DFT results

When NiSi2(111)/Si(111) interface (type A) with interstitial O (2D concentration of 1.95×10¹⁴ atoms per cm²) is calculated with HSE06 hybrid DFT (remark: an idealized interface; the same calculation in r2SCAN failed its lab check), the segregation energy from bulk Si is 0.06 eV, the interfacial segregation energy relative to bulk NiSi2 is -1.44 eV, the site energy inside NiSi2 with respect to that inside Si is 1.50 eV and the ΔφBn, doped minus clean interface is 0.06 eV.

We ran r2SCAN meta-GGA on substitutional Ga on the Si site at the TiSi(111)/Si(001) interface (2D concentration of 1.12×10¹⁴ atoms per cm²) (remark: the reference site may not be converged; an idealized interface; this method failed its lab check) and found that its segregation energy from bulk Si is -0.91 eV, its interfacial segregation energy relative to bulk TiSi is -0.71 eV and its site energy inside TiSi with respect to that inside Si is -0.21 eV.

When Sb in place of Ge or Si at the interface of Ge on Si(110) (1.59×10¹⁴ per cm²) is calculated with r2SCAN meta-GGA, the segregation energy from bulk Si is 0.03 eV, the segregation energy from bulk Ge is 0.01 eV and the partitioning energy (bulk Ge minus bulk Si) is 0.02 eV.

When F as an interstitial at the interface of SiO2 on Si(001), graded model (1.69×10¹⁴ per cm²) is calculated with HSE06 hybrid DFT (remark: another sort of site lies lower; a nearly equal site gives another shift; an idealized interface; this method failed its lab check), the segregation energy from bulk Si is -1.43 eV and the dopant-induced potential step at the SiO2/Si interface (positive when SiO2 bands rise relative to Si) is 0.13 eV.

When N-doped TiC(111)/4H-SiC(0001) interface (N on C site) (2D concentration of 3.05×10¹⁴ atoms per cm²) is calculated with HSE06 hybrid DFT (remark: the reference site may not be converged; a lone dopant may differ; an idealized interface; the same calculation in r2SCAN failed its lab check on Si and Ge), the E_interface − E_bulk(4H-SiC) of the dopant is -2.22 eV, the interfacial segregation energy relative to bulk TiC is 0.25 eV and the impurity energy difference between bulk TiC and bulk 4H-SiC, E(TiC) − E(4H-SiC) is -2.48 eV.

When an interstitial copper impurity at the film-substrate interface of GaAs on Ge(001) (2D concentration of 0.78×10¹⁴ atoms per cm²) is calculated with r2SCAN meta-GGA (remark: another sort of site lies lower), the segregation energy from bulk Ge is -0.11 eV and the interfacial segregation energy relative to bulk GaAs is -0.33 eV.

We ran r2SCAN meta-GGA on H interstitial at the CoSi2/Si interface with CoSi2(110) ∥ Si(110) (2D concentration of 0.8×10¹⁴ atoms per cm²) (remark: the contact is strongly strained; an idealized interface; this method failed its lab check) and found that its segregation energy from bulk Si is -1.73 eV and its interfacial segregation energy relative to bulk CoSi2 is -0.87 eV.

We ran HSE06 hybrid DFT on Co in place of Ni at the interface of NiSi2(111) on Si(111), type B (1.95×10¹⁴ per cm²) (remark: an idealized interface; the same calculation in r2SCAN failed its lab check) and found that its interfacial segregation energy relative to bulk NiSi2 is 0.89 eV and its ΔφBn, doped minus clean interface is 0.16 eV.

We ran r2SCAN meta-GGA on Al(001)/Si(001) contact with an interfacial F interstitial (2D concentration of 1.69×10¹⁴ atoms per cm²) (remark: another sort of site lies lower; the contact is strongly strained; a lone dopant may differ; an idealized interface; this method failed its lab check) and found that its segregation energy from bulk Si is -2.29 eV, its segregation energy from bulk Al is -1.76 eV and its partitioning energy (bulk Al minus bulk Si) is -0.53 eV.

We ran r2SCAN meta-GGA on CoSi2(001)/Si0.5Ge0.5(001) heterojunction with Pt replacing Co at the interface (2D concentration of 0.81×10¹⁴ atoms per cm²) (remark: the contact is strongly strained; an idealized interface; this method failed its lab check) and found that its interfacial segregation energy relative to bulk CoSi2 is 0.25 eV.

When W impurity on the Ti site at the interface between C54-phase TiSi2(311) and Si(111) (2D concentration of 1.3×10¹⁴ atoms per cm²) is calculated with r2SCAN meta-GGA (remark: a nearly equal site gives another shift; the contact is strongly strained; an idealized interface; this method failed its lab check), the segregation energy from bulk C54-TiSi2 is 0.15 eV.

We ran r2SCAN meta-GGA on Sb in place of Ge or Si at the interface of Si0.5Ge0.5 on Si(110) (1.19×10¹⁴ per cm²) (remark: the alloy is an ordered stand-in) and found that its segregation energy from bulk Si is 0.02 eV, its interfacial segregation energy relative to bulk Si0.5Ge0.5 is -0.01 eV and its site energy inside Si0.5Ge0.5 with respect to that inside Si is 0.03 eV.

When Cl as an interstitial at the interface of SiO2 on Si0.5Ge0.5(001) (1.62×10¹⁴ per cm²) is calculated with r2SCAN meta-GGA (remark: a nearly equal site gives another shift; an idealized interface; this method failed its lab check), the interfacial segregation energy relative to bulk Si0.5Ge0.5 is -2.39 eV and the upward shift of the SiO2 band edges relative to those of Si0.5Ge0.5 caused by the dopant is 0.19 eV.

When Si→Ga substitution at the Pt2Si(001)/Si(001) junction interface (2D concentration of 1.69×10¹⁴ atoms per cm²) is calculated with HSE06 hybrid DFT (remark: another sort of site lies lower; the contact is strongly strained; an idealized interface; the same calculation in r2SCAN failed its lab check), the segregation energy from bulk Si is -0.94 eV, the interfacial segregation energy relative to bulk Pt2Si is -0.60 eV and the site energy inside Pt2Si with respect to that inside Si is -0.33 eV.

We ran HSE06 hybrid DFT on Si→N substitution at the NiSi2(110)/Si(110) junction interface (2D concentration of 1.59×10¹⁴ atoms per cm²) (remark: another sort of site lies lower; a lone dopant may differ; an idealized interface; the same calculation in r2SCAN failed its lab check) and found that its interfacial segregation energy relative to bulk NiSi2 is -1.26 eV.

We ran r2SCAN meta-GGA on the Mg-for-Al or Mg-for-Ga substitution at the heterointerface of Al0.25Ga0.75N on (0001)-oriented GaN (2D concentration of 2.85×10¹⁴ atoms per cm²) and found that its interfacial segregation energy relative to bulk GaN is 0.00 eV, its interfacial segregation energy relative to bulk Al0.25Ga0.75N is -0.07 eV and its dopant energy in bulk Al0.25Ga0.75N relative to bulk GaN is 0.07 eV.

When Cl interstitial defect at the TiSi2 (C54)(010) / Si(001) interface (2D concentration of 1.35×10¹⁴ atoms per cm²) is calculated with HSE06 hybrid DFT (remark: another sort of site lies lower; the contact is strongly strained; this method puts another site lower; a lone dopant may differ; an idealized interface; the same calculation in r2SCAN failed its lab check), the segregation energy from bulk Si is -2.10 eV, the segregation energy from bulk C54-TiSi2 is -3.37 eV and the dopant redistribution energy from Si bulk into C54-TiSi2 bulk is 1.27 eV.

We ran HSE06 hybrid DFT on interstitial Cl at the SiO2/Si(111) interface, graded model (2D concentration of 1.95×10¹⁴ atoms per cm²) (remark: another sort of site lies lower; a lone dopant may differ; an idealized interface; this method failed its lab check) and found that its segregation energy from bulk Si is -2.55 eV and its dopant-induced potential step at the SiO2/Si interface (positive when SiO2 bands rise relative to Si) is -0.13 eV.

We ran HSE06 hybrid DFT on substitutional Se on the Si site at the TiSi(010)/Si(110) interface (2D concentration of 1.59×10¹⁴ atoms per cm²) (remark: the contact is strongly strained; an idealized interface; the same calculation in r2SCAN failed its lab check) and found that its segregation energy from bulk Si is -2.55 eV, its interfacial segregation energy relative to bulk TiSi is -1.84 eV and its site energy inside TiSi with respect to that inside Si is -0.70 eV.

We ran HSE06 hybrid DFT on Pt_Co at the CoSi2(001)/Si(001) interface with 0.5 ML Co (2D concentration of 1.69×10¹⁴ atoms per cm²) (remark: the contact is strongly strained; an idealized interface; the same calculation in r2SCAN failed its lab check) and found that its interfacial segregation energy relative to bulk CoSi2 is -0.15 eV.

We ran HSE06 hybrid DFT on substitutional In on Ge or Si sites at the Si0.5Ge0.5/Si(111) interface (2D concentration of 1.95×10¹⁴ atoms per cm²) (remark: the alloy is an ordered stand-in) and found that its segregation energy from bulk Si is -0.28 eV, its interfacial segregation energy relative to bulk Si0.5Ge0.5 is 0.02 eV and its site energy inside Si0.5Ge0.5 with respect to that inside Si is -0.31 eV.

We ran r2SCAN meta-GGA on TiN(001)/InP(001) heterojunction with C replacing P at the interface (2D concentration of 1.43×10¹⁴ atoms per cm²) (remark: the reference site may not be converged; an idealized interface; this method failed its lab check on Si and Ge) and found that its interfacial segregation energy relative to bulk InP is -0.78 eV.

When Ga substituting for Si at the type-B CoSi2(111)/Si(111) interface (2D concentration of 0.65×10¹⁴ atoms per cm²) is calculated with r2SCAN meta-GGA (remark: the contact is strongly strained; an idealized interface; this method failed its lab check), the segregation energy from bulk Si is -0.78 eV and the interfacial segregation energy relative to bulk CoSi2 is -0.65 eV.

When Si→Te substitution at the TiN(001)/Si(001) junction interface (2D concentration of 1.35×10¹⁴ atoms per cm²) is calculated with HSE06 hybrid DFT (remark: the reference site may not be converged; a lone dopant may differ; an idealized interface; the same calculation in r2SCAN failed its lab check), the segregation energy from bulk Si is -3.12 eV.

We ran r2SCAN meta-GGA on phosphorus impurity on the Si site at a graded Si(111)/SiO2 interface (2D concentration of 0.65×10¹⁴ atoms per cm²) (remark: a nearly equal site gives another shift; an idealized interface; this method failed its lab check) and found that its segregation energy from bulk Si is -0.08 eV.

When P in place of Ge or Si at the interface of SiO2 on Si0.5Ge0.5(001) (0.81×10¹⁴ per cm²) is calculated with r2SCAN meta-GGA (remark: an idealized interface; this method failed its lab check), the interfacial segregation energy relative to bulk Si0.5Ge0.5 is -0.28 eV.

When substitutional Ge on the Si site at the Ti5Si3(10-11)/Si(001) interface (2D concentration of 1.69×10¹⁴ atoms per cm²) is calculated with r2SCAN meta-GGA (remark: the contact is strongly strained; an idealized interface; this method failed its lab check), the segregation energy from bulk Si is -0.03 eV, the interfacial segregation energy relative to bulk Ti5Si3 is -0.17 eV and the site energy inside Ti5Si3 with respect to that inside Si is 0.13 eV.

When fluorine interstitial at the NiSi0.5Ge0.5(10-1)/Si0.5Ge0.5(111) interface (2D concentration of 1.88×10¹⁴ atoms per cm²) is calculated with r2SCAN meta-GGA (remark: another sort of site lies lower; a lone dopant may differ; an idealized interface; this method failed its lab check), the interfacial segregation energy relative to bulk Si0.5Ge0.5 is -1.46 eV, the interfacial segregation energy relative to bulk NiSi0.5Ge0.5 is -2.56 eV and the dopant energy in bulk NiSi0.5Ge0.5 relative to bulk Si0.5Ge0.5 is 1.10 eV.

When Pt-doped TiC(111)/4H-SiC(0001) interface (Pt on Ti site) (2D concentration of 0.76×10¹⁴ atoms per cm²) is calculated with r2SCAN meta-GGA (remark: an idealized interface; this method failed its lab check on Si and Ge), the interfacial segregation energy relative to bulk TiC is -2.71 eV and the ΔφBn, doped minus clean interface is -0.04 eV.

When the N-for-As or N-for-P substitution at the heterointerface of In0.5Ga0.5P on (001)-oriented GaAs (2D concentration of 1.56×10¹⁴ atoms per cm²) is calculated with r2SCAN meta-GGA, the interfacial segregation energy relative to bulk GaAs is -0.25 eV, the interfacial segregation energy relative to bulk In0.5Ga0.5P is -0.01 eV, the dopant energy in bulk In0.5Ga0.5P relative to bulk GaAs is -0.25 eV and the change in the band offsets of In0.5Ga0.5P relative to GaAs is 0.01 eV.

When interfacial P-site As in the In0.5Al0.5P/In0.5Ga0.5P(001) heterostructure (2D concentration of 0.78×10¹⁴ atoms per cm²) is calculated with r2SCAN meta-GGA, the interfacial segregation energy relative to bulk In0.5Ga0.5P is 0.00 eV, the interfacial segregation energy relative to bulk In0.5Al0.5P is -0.05 eV and the change in the band offsets of In0.5Al0.5P relative to In0.5Ga0.5P is 0.00 eV.

We ran r2SCAN meta-GGA on the B-for-Ge or B-for-Si substitution at the heterointerface of SiO2 on (001)-oriented Si0.5Ge0.5 (2D concentration of 1.62×10¹⁴ atoms per cm²) (remark: an idealized interface; this method failed its lab check) and found that its interfacial segregation energy relative to bulk Si0.5Ge0.5 is -0.27 eV.